(001) Al₆Fe₅ surface (space group I4/mmm) | r²SCAN | work function φ: 3.44 eV
YPt5Si (space group P4/mmm), (111) surface | r²SCAN | work function φ: 4.58 eV
(010) CuIrHf surface (space group Cmcm) | r²SCAN | work function φ: 4.49 eV
(510) Zr₅S₂ surface (space group C2/c) | r2SCAN+rVV10 | work function φ: 3.72 eV
(101) CoFeSi surface (space group Pnma) | r²SCAN | work function φ: 4.62 eV
(0001) La₂N surface (space group R3̄m) | r²SCAN | work function φ: 3.52 eV
(311) OsReHf₂ surface (space group Fm3̄m) | r²SCAN | work function φ: 3.67 eV
InV2O5 (space group Cmcm), (110) surface | r²SCAN | work function φ: 4.11 eV
Sc2BiTe (space group Pbcm), (010) surface | PBEsol | work function φ: 4.14 eV
(112̄1) Al₅Ca surface (space group P6/mmm) | r2SCAN+rVV10 | work function φ: 3.96 eV
Ti3Si2 (space group P4/mbm), (310) surface | r²SCAN | work function φ: 4.06 eV
LaNi2P2 (space group I4/mmm), (001) surface, no spin | r²SCAN | work function φ: 1.86 eV
(100) Au₂Ca₅ surface (space group C2/c) | r²SCAN | work function φ: 2.68 eV
(110) Ni₃Zr₃Sb₄ surface (space group I4̄3d), no spin | r2SCAN+rVV10 | work function φ: 4.57 eV
Nb3Te (space group Pm-3n), (211) surface | r²SCAN | work function φ: 3.72 eV
(112̄) Pt₅Si₂ surface (space group C2/c) | r²SCAN | work function φ: 5.33 eV
La3Ni4Ga7 (space group C2/m), (10-1) surface, no spin | r2SCAN+rVV10 | work function φ: 4.10 eV
Sc3CuSi2 (space group Pnma), (013) surface | r2SCAN+rVV10 | work function φ: 4.06 eV
(100) Al₅Ge surface (space group Cmmm) | r²SCAN | work function φ: 4.30 eV
(100) NbZrTe₄ surface (space group C2/m) | r2SCAN+D4 | work function φ: 4.81 eV
(011) AlZr₃N surface (space group Cmcm) | r2SCAN+rVV10 | work function φ: 3.72 eV
(111) Be₂PtMn surface (space group Fm3̄m) | r²SCAN | work function φ: 3.91 eV
(001) Co₂BaSi₂ surface (space group I4/mmm), no spin | r²SCAN | work function φ: 1.66 eV
(301) Ru₂MgLa₂ surface (space group P4/mbm) | r²SCAN | work function φ: 2.47 eV